Compound, Symmetry, Case, Method, "Formation energy of a 5 nm particle, from slabs that a learned potential relaxed and DFT didn't [eV per atom]"
zinc gold tin telluride ZnAu₂SnTe₄, I4̄2m, face: (0 0 1), "r2SCAN+rVV10, with faces that a learned potential relaxed and DFT didn't", -0.072
Li₃Pt(OH)S₂, Immm, -, "r2SCAN, with faces that a learned potential relaxed and DFT didn't", -1.164